Calculated properties

## trigonal Ga$_2$NSb [P3m1, #156]
DFT-LDA results
electronic density of states near the Fermi level (within about 0.4 eV): 0.312 states/eV per atom

## monoclinic Nb2W2As3P5 [Cm], uniaxial strain ε = +1% along [010]
GGA-PBEsol results
remark: doubtful: the average over energy may be far from the value at the Fermi level itself, and can even change the other way
electronic density of states near the Fermi level (within about 0.4 eV): 0.296 states/eV per atom

## monoclinic Ru$_2$CoNiSi$_8$ [C2/m, #12]
GGA-PBE results
electronic density of states near the Fermi level (within about 0.4 eV): 0.236 states/eV per atom

## orthorhombic WTiO$_4$ [Pmn2$_1$, #31], at p = 8 GPa
LDA (VWN) results
electronic density of states near the Fermi level (within about 0.4 eV): 0.402 states/eV per atom

## lacunar spinel Mo$_4$GaSe$_8$, +0.8% (001) biaxial strain
DFT-LDA results
remark: doubtful
electronic density of states near the Fermi level (within about 0.4 eV): 0.389 states/eV per atom

## tetragonal CoIr [P4mm, #99]
GGA-PBE results
electronic density of states near the Fermi level (within about 0.4 eV): 1.289 states/eV per atom
spin polarization ratio near the Fermi energy: -22.37 %
maximum site-projected spin moment: 1.757 μ_B
energy per atom referenced to the P4/nmm-ordered phase with 17% unlike pairs: -1.226 meV atom⁻¹

## tetragonal CoNi$_3$Si$_8$ [P4/mmm, #123]
GGA-PBE results
electronic density of states near the Fermi level (within about 0.4 eV): 0.210 states/eV per atom

## orthorhombic Fe$_{14}$CoNi [Cmmm, #65], -1.5% biaxial strain in (001), no Poisson relaxation
GGA-PBE results
electronic density of states near the Fermi level (within about 0.4 eV): 0.879 states/eV per atom
spin polarization ratio near the Fermi energy: -1.06 %
maximum site-projected spin moment: 2.480 μ_B
elastic strain energy: 7.527 meV atom⁻¹
⟨σ$_∥$⟩ (tension positive): -6.582 GPa